formula, space group, system, functional, remark, result
ordered Mg0.25Zn0.75Se, "P-43m, no. 215", "palladium incorporated on the zinc sublattice (Pd_Zn), ordered alloy, chemical potentials referenced to the elemental phases", rev-vdW-DF2 with HSE06 band edges, not checked against measurements, formation energy with Fermi level in mid gap 2.52 eV; most stable charge with Fermi level in mid gap 0.00 e
ordered Mg0.125Zn0.875Se, "F-43m, no. 216", "boron incorporated on the selenium sublattice (B_Se), ordered alloy, 16e Wyckoff site, 4-fold Zn coordination, average bond length 2.47 Å, chemical potentials of the pure elements", HSE06 hybrid DFT, not checked against measurements, formation energy with Fermi level in mid gap 6.25 eV; most stable charge with Fermi level in mid gap -1 e; formation energy with Fermi level at valence band top (charge +3) 3.41 eV; formation energy with Fermi level at valence band top (charge +1) 5.29 eV; formation energy with Fermi level at valence band top (charge 0) 6.31 eV; formation energy with Fermi level at valence band top (charge -1) 7.50 eV
paraguanajuatite (bismuth triselenide), -, "strontium incorporated on the bismuth sublattice (Sr_Bi), chemical potentials referenced to the elemental phases", HSE06 hybrid DFT, not checked against measurements, formation energy with Fermi level in mid gap -3.09 eV; most stable charge with Fermi level in mid gap -1 e; formation energy with Fermi level at valence band top (charge -1) -2.67 eV
AlSb, F-43m, "Br on Sb's site, with the pure elements as reservoirs", rev-vdW-DF2 with HSE06 band edges, not checked against measurements, formation energy with Fermi level in mid gap 1.08 eV; most stable charge with Fermi level in mid gap 0.00 e
ordered In0.5Al0.5P, "P-4m2, no. 115", "titanium incorporated on the indium sublattice (Ti_In), chemical potentials referenced to the elemental phases", r2SCAN with HSE06 band edges, not checked against measurements, formation energy with Fermi level in mid gap -0.10 eV; most stable charge with Fermi level in mid gap 0.00 e
bixbyite scandium(III) oxide, -, "selenium incorporated on the oxygen sublattice (Se_O), chemical potentials referenced to the elemental phases", r2SCAN with HSE06 band edges, not checked against measurements, formation energy with Fermi level in mid gap 6.24 eV; most stable charge with Fermi level in mid gap 0.00 e
CuAu-I Ga0.5Al0.5As, -, "strontium incorporated on the gallium sublattice (Sr_Ga), ordered alloy, chemical potentials referenced to the elemental phases", r2SCAN with HSE06 band edges, not converged with the cell's size; not checked against measurements, formation energy with Fermi level in mid gap 0.74 eV; most stable charge with Fermi level in mid gap -1 e
Ge4SeS3, P-1, "Ni on Ge's site, an ordered alloy, on the 2i site with 3 S neighbours at a mean 2.44 Å, with the pure elements as reservoirs", HSE06 hybrid DFT, a hybrid suits this metal reservoir poorly; not checked against measurements, formation energy with Fermi level in mid gap -0.43 eV; most stable charge with Fermi level in mid gap -1 e; formation energy with Fermi level at valence band top (charge 0) -0.21 eV; formation energy with Fermi level at valence band top (charge -1) 0.39 eV
zircon-type ZrSiO4, -, "interstitial palladium atom (Pd_i), chemical potentials referenced to the elemental phases", r2SCAN with HSE06 band edges, a lower state may be missing; not checked against measurements, formation energy with Fermi level in mid gap 5.06 eV; most stable charge with Fermi level in mid gap 1 e
rhombohedral yttrium oxyfluoride, -, "iridium incorporated on the yttrium sublattice (Ir_Y), dopant-favourable growth limit, (Δμ_Ir, Δμ_Y) = (0, -7.77) eV with respect to the elements", r2SCAN with HSE06 band edges, not checked against measurements, formation energy with Fermi level in mid gap 3.09 eV
YAG (yttrium aluminum garnet), -, "interstitial nickel atom (Ni_i), chemical potentials referenced to the elemental phases", r2SCAN with HSE06 band edges, a lower state may be missing; not checked against measurements, formation energy with Fermi level in mid gap 4.06 eV; most stable charge with Fermi level in mid gap 1 e
luzonite Ga0.75Al0.25As, "P-43m, no. 215", "sulfur incorporated on the arsenic sublattice (S_As), ordered alloy, chemical potentials referenced to the elemental phases", r2SCAN with HSE06 band edges, not checked against measurements, formation energy with Fermi level in mid gap -0.22 eV; most stable charge with Fermi level in mid gap 1 e
rhombohedral antimony tritelluride, "R-3m, no. 166", "potassium incorporated on the antimony sublattice (K_Sb), chemical potentials referenced to the elemental phases", rev-vdW-DF2 with HSE06 band edges, an unsure finite-size correction; not checked against measurements, formation energy with Fermi level in mid gap -1.28 eV; most stable charge with Fermi level in mid gap -2 e
HfSiO4, I41/amd, "interstitial Ag, with the pure elements as reservoirs", r2SCAN with HSE06 band edges, a lower state may be missing; not checked against measurements, formation energy with Fermi level in mid gap 5.58 eV; most stable charge with Fermi level in mid gap 1 e
alpha-arsenic(III) telluride, "C2/m, no. 12", "iridium incorporated on the arsenic sublattice (Ir_As), Wyckoff position 4i, 6-fold coordinated by Te at 2.87 Å on average, Δμ_i = 0 for all elements (elemental references)", rev-vdW-DF2 with HSE06 band edges, a lower state may be missing; not checked against measurements, formation energy with Fermi level in mid gap -0.46 eV; most stable charge with Fermi level in mid gap 0.00 e
ordered AlSb0.5As0.5, "P-4m2, no. 115", "palladium incorporated on the aluminum sublattice (Pd_Al), ordered alloy, chemical potentials referenced to the elemental phases", HSE06 hybrid DFT, a hybrid suits this metal reservoir poorly; not checked against measurements, formation energy with Fermi level in mid gap 1.56 eV; most stable charge with Fermi level in mid gap 0.00 e; formation energy with Fermi level at valence band top (charge +1) 1.30 eV; formation energy with Fermi level at valence band top (charge 0) 1.56 eV; formation energy with Fermi level at valence band top (charge -1) 2.29 eV; formation energy with Fermi level at valence band top (charge -2) 3.59 eV